Calculations on In3Ru2Sc3 (space group P-62m) with r2SCAN yield an average interband ε₂ between 800 and 2500 nm of 52.
Calculations on Ir4EuB4 (space group P4_2/n) with r2SCAN yield an average interband ε₂ between 800 and 2500 nm of 23.
Calculations on Zn4Au2Ag5 (space group C2/m) with r2SCAN yield an average interband ε₂ between 800 and 2500 nm of 37.
Calculations on U3YP4 (space group Cmmm) with r2SCAN yield an average interband ε₂ between 800 and 2500 nm of 14.
With r2SCAN, we obtain for WTa2Sc3C6 (space group C2/m) an average interband ε₂ between 800 and 2500 nm of 13.
With r2SCAN, we obtain for LaMgPt2Ge2 (space group P-3m1) an average interband ε₂ between 800 and 2500 nm of 22.
With r2SCAN, we obtain for Ir5TiMg2Si2 (space group P4/mbm) an average interband ε₂ between 800 and 2500 nm of 28.
Calculations on NiLaSb2 (space group I4/mmm) with r2SCAN yield an average interband ε₂ between 800 and 2500 nm of 29.
Calculations on CuZr4N2 (space group Cmcm) with r2SCAN yield an average interband ε₂ between 800 and 2500 nm of 31.
Calculations on Al7AgCa2 (space group P-4m2) with r2SCAN yield an average interband ε₂ between 800 and 2500 nm of 32.
With r2SCAN+rVV10, we obtain for Zn3SrSb3 (space group R-3) an average interband ε₂ between 800 and 2500 nm of 12.
With r2SCAN, we obtain for Ga3La3Si2 (space group Cmcm) an average interband ε₂ between 800 and 2500 nm of 31.
With r2SCAN, we obtain for MoVB3 (space group Cmcm) an average interband ε₂ between 800 and 2500 nm of 52.
Calculations on Rh4TiY2Ge3 (space group P-4m2) with r2SCAN yield an average interband ε₂ between 800 and 2500 nm of 30.
Calculations on In3Co2La3 (space group C2/m) with r2SCAN yield an average interband ε₂ between 800 and 2500 nm of 36.
With r2SCAN, we obtain for Rh2NiLaB (space group P4/mmm) an average interband ε₂ between 800 and 2500 nm of 18.
Calculations on Sn3Zr5Si (space group P6_3/mcm) with r2SCAN yield an average interband ε₂ between 800 and 2500 nm of 25.
With r2SCAN, we obtain for Ba2RhIrZn6 (space group R-3m) an average interband ε₂ between 800 and 2500 nm of 21.
Calculations on AgSb2Se4 (space group C2/m) with r2SCAN+rVV10 yield an average interband ε₂ between 800 and 2500 nm of 3.9.
With r2SCAN, we obtain for Al3Zn2Ba2 (space group C2/m) an average interband ε₂ between 800 and 2500 nm of 27.
Calculations on AuIrSr2C (space group P4/mmm) with r2SCAN yield an average interband ε₂ between 800 and 2500 nm of 5.8.
With r2SCAN, we obtain for Ta4InSiC2 (space group P-6m2) an average interband ε₂ between 800 and 2500 nm of 36.
With r2SCAN, we obtain for Co2ScB6 (space group Immm) an average interband ε₂ between 800 and 2500 nm of 23.
Calculations on Pd15Mg4Y (space group P4/mmm) with r2SCAN yield an average interband ε₂ between 800 and 2500 nm of 31.